First-principles data

compound; case; theory; remark; IR intensity per cell with the field normal to the surface [km/mol]
OH-terminated amorphous SiO2 (4.1 OH nm⁻²); "band of the bend of OH bonded to Si (mixed with the motion of the slab's own bonds; Si-O stretch of OH bonded to Si; the 2nd highest in wavenumber of 3 such; one mode per cell) at the reacting site before the step O-H* + SiMe3(OEt) → O-SiMe2(OEt)* + CH4, 1.5 nm² supercell"; r²SCAN+rVV10; "not checked against measurements; one small patch, and a learned potential made the glass; less sure, as it couples to atoms that were held"; 62